First-principles data

Formula, Symmetry, Method, Logarithmic derivative of the magnetic moment with respect to volume, Bulk modulus [GPa]
BaSrRhO₃, C2/m, r2SCAN meta-GGA, 0.16, 104
AlMoO(PO₄)₂, P4/ncc, r2SCAN+U, 0.08, 31.7
Y₇Fe₂Se₂, Imm2, r2SCAN meta-GGA, 1.15, 58.2
Bi₂CuMnO₆, C2, r2SCAN+U, 0.25, 107